| Formula | Space group | Case | Functional | Result |
|---|---|---|---|---|
| Sr₂NbO₄ | I4/mmm, No. 139 | - | r²SCAN | V/N 14.6 Å^3/atom |
| Li₃WO₄(OH) | P-1, No. 2 | (2 -1 0) slab | r²SCAN | surface energy 0.60 J m⁻² |
| ZnAl₂SnO₅ | Pca2₁, No. 29 | - | r²SCAN+rVV10 | V/N 11.1 Å^3/atom |
| TiSn₂ | Fddd, No. 70 | - | r²SCAN | theoretical density 7.04 g/cm3; cohesive energy per atom 3.95 eV atom⁻¹; density of states at the Fermi level 0.673 per eV per atom |